{"compound": "BeZnHg4TeSe5", "space_group": "Cm", "method": "M06-HF", "calculated E_gap [eV]": 5.68}
{"compound": "Sr2IrCd", "space_group": "Cm", "method": "DFT (PBEsol)", "calculated E_gap [eV]": 0.00}
{"compound": "Y2Hf2Ru3Ir", "space_group": "I4mm", "method": "DFT (PBEsol)", "calculated E_gap [eV]": 0.00}
{"compound": "Pb3CdSe4", "space_group": "C2/m", "system": "-1.5% isotropic strain within the (010) plane", "method": "HSE06 hybrid DFT", "remark": "doubtful: the k-points may have missed a band edge, or a crossing of bands", "calculated E_gap [eV]": 1.26}